Calculated properties

Formula	Space group	System	Theory	Ionization potential [eV]
magnesium orthostannate	Pbam	(100) slab, slab thickness = 5.2 Å	PBEsol+D3	6.5
CdTe	-	(110) film, about 14 Å thick	MS2	5.4